rev-vdW-DF2 predicts that the band of the antisymmetric Si-O stretch of O bonded to two Si (the 3rd highest in wavenumber of 3 such; one mode per cell) on a-SiO2 with OSi(CH3)3 and OH surface densities of 2.1 and 2.1 nm⁻² (1.5 nm² surface cell) (remark: one small patch, and a learned potential made the glass) has a ⟨d⟩ of the stretching bonds of 1.648 angstrom.
r²SCAN+rVV10 predicts that the reaction [C4H9S]* + Hf(NEtMe)4 → NEtMe* + [C4H9S]Hf(NEtMe)3 (Hf(NEtMe)4 = tetrakis(ethylmethylamido)hafnium) at a full inhibitor layer of butanethiol (bound by BuSH + OH* → C4H9S* + H2O; 3.3 per nm²) on amorphous HfO2 with 6.7 OH per nm² (1.19 nm² cell) (remark: not checked against measurements; from a constrained structure, not a true saddle; one patch of a glass that a learned potential made) has an ETS relative to the separated reactants of 0.18 eV and a barrier height measured from the adsorbed state of 1.03 eV.
r²SCAN molecular dynamics predicts that one impact of a neutral 14.3 eV Xe atom on clean (111)-oriented platinum surface (impact at 45° to the surface normal on a slab at 0 K, incoming line at perpendicular distances of 0.70 and 1.57 Å from two uppermost Pt atoms) (remark: not checked against measurements; one trajectory, not a mean) has a kinetic energy of the scattered Xe of 5.42 eV, a fraction of incident energy retained by the reflected Xe of 37.9 %, an angle of emergence of the backscattered Xe from the normal of 48 degrees and an angular deflection of the scattered xenon from its initial direction of 92 degrees.
LAK + Boltzmann transport predicts that O-covered NiSi(010) (MnP structure type), 4.4 O atoms nm⁻², random deposition followed by annealing (averaged over 2 configurations, surface cell area 114 Å²) (remark: the same calculation in r2SCAN missed its lab check on pure metals) has a drift-momentum loss fraction 1 − p on electron scattering (specular = 0) of 0.870, a direction-averaged (ρ − ρ_bulk)·d per surface of a thick film of 18.92 μΩ cm nm, a Δρ·d per surface, thick-film limit, I ∥ [100] of 15.36 μΩ cm nm and a Δρ·d per surface, thick-film limit, I ∥ [001] of 22.48 μΩ cm nm.
r²SCAN+rVV10 gives the reaction H* + H* → H2(g) (recombinative desorption) at the two atoms of one dimer (Si-H and Si-H) on H-covered Si(001)-2×1, with one As atom just under the site (2.36 nm² cell) (remark: this method missed its lab check on barriers; its electronic state is in doubt) a reverse barrier height with respect to the products in their adsorbed state of 1.02 eV.
RPBE//rev-vdW-DF2 predicts that the reaction RuCp2* → Ru(Cp)* + (Cp)* on Ru(10-15) precovered with 1.8 (Cp) per nm² (supercell area of 1.69 nm²) (remark: the barrier may be too high, as the path starts above the reactants' lowest state; the reactant is unbound in this method, so this means little) has an intrinsic activation energy of the surface step, from the adsorbed reactant of 1.00 eV.
LAK on r²SCAN geometries predicts that an O atom (bonded to 4 In at 2.04 to 2.48 Å) in amorphous In2O3 (undefected host, quenched structure no. 2) (remark: such values missed their lab check; a learned potential made the glass) has a ¹⁷O quadrupolar coupling constant C_Q of 3.46 MHz.
HISS gives a stack of amorphous ZrO2 on amorphous SiO2 (interface 1) (remark: one small model of the interface; the same calculation in HSE06 missed its lab check) a valence band offset, VBM of amorphous ZrO2 minus VBM of amorphous SiO2 of 0.89 eV and a conduction-band discontinuity ΔEc, amorphous SiO2 minus amorphous ZrO2 of 1.80 eV.